Computed values

hexagonal TaCuS2 (P63mc) by PET-OMAD-S (machine-learned potential) → atomic volume 15.8 Å3/atom
MnP-type VAs (Pnma), +1% biaxial strain in the (010) plane by DFT-PBE → atomic volume 15.5 Å3/atom